Task: estimate the rev-vdW-DF2//r2SCAN+rVV10 result for the etch step (*Si)SiF3 + H(g) → *Si• + SiHF3(g) (H• breaking the last Si-Si back bond) on Si(111) whose top-layer Si atoms each carry one H (A = 1.15 nm² per surface cell) (remark: not checked against measurements).
Answer: overall reaction energy, separated reactants to separated products -1.12 eV, reaction energy before product desorption, relative to the separated reactants -1.32 eV and desorption energy of the gaseous reaction product 0.20 eV

Task: estimate the PBE0-D3(BJ)//ωB97X-D3(BJ) result for gaseous VMe2⁻ (quintet, anion of: dimethylvanadium) (remark: the triplet is spin-contaminated, so the true gap may differ much).
Answer: ΔE<sub>elec</sub>(triplet − quintet) 0.33 eV

Task: estimate the scalar-relativistic ωB97M-V result for a single gas-phase pair of neutral Si and Rb atoms (zero of energy at infinitely separated atoms, lowest electronic state obtained) (remark: not checked against measurements).
Answer: pair potential V(r) at r = 0.5 Å 1072.9 eV, pair potential V(r) at r = 0.6 Å 606.0 eV, pair potential V(r) at r = 0.7 Å 365.9 eV, pair potential V(r) at r = 0.8 Å 237.8 eV, pair potential V(r) at r = 0.9 Å 162.4 eV and pair potential V(r) at r = 1 Å 112.7 eV

Task: estimate the HSE06-D3(BJ)//r2SCAN+rVV10 result for the reaction SbH3(g) → SbH2* + H* (dissociative adsorption) at two bonded surface atoms (bare Ge and bare Ge) on otherwise H-terminated Ge(110) (lateral cell area of 1.36 nm²) (remark: r2SCAN+rVV10 missed its lab check on barriers).
Answer: E<sub>a</sub> (relative to the adsorbed state) 0.63 eV, E<sub>TS</sub> − E(separated reactants) -0.28 eV and reverse barrier height E<sub>b</sub>,rev 1.99 eV

Task: estimate the r2SCAN result for phosphorus atom replacing rhodium at the Σ3 [1-10](111) symmetric tilt grain boundary in RhAl of CsCl type (Γ = 1/0.61 atoms/nm²) (remark: not checked against measurements; the solute relaxes over 1 Å off that site).
Answer: lowest segregation energy, referenced to a substitutional site in bulk RhAl (negative values favour segregation) -2.20 eV

Q: What does PBEsol on HSE06 geometries give for Fe on Ti's site in rutile TiO2 in P42/mnm (charge +2, spin 2, about Cs symmetry)?
A: The total spin-up minus spin-down population of the Fe atoms is 2.17 electrons, the total spin-up minus spin-down population of the O atoms is 1.88 electrons and the total spin-up minus spin-down population of the Ti atoms is -0.06 electrons.

Q: What does r2SCAN on r2SCAN+rVV10 geometries give for a surface In atom (bonded to 3 P, and to O of the adsorbate; 0.5 Å below the adsorbate-free surface's top heavy atom) beside intact adsorbed acetylacetone (enol) on clean (110)-oriented InP surface (adsorbed at a surface density of 0.68 × 10¹⁴ per cm²)?
A: The ground-state QTAIM charge of In is 1.01 e and the In Bader charge (core-hole state, incl. hole charge) is 1.18 e.

Task: estimate the DD-PBE0 + transition-state theory with r2SCAN prefactors result for H interstitial in amorphous In-Ga-Zn-O (In:Ga:Zn = 5:1:6) (structure 7, 162 atoms per cell) (remark: a learned potential made the glass; the activation energy is too high, to judge by measurements).
Answer: diffusion activation energy of the defect (charge state +1, 100–400 °C) 1.10 eV and Arrhenius pre-exponential of the diffusivity as log10(D<sub>0</sub> in cm²/s), q = +1, T = 100–400 °C -1.6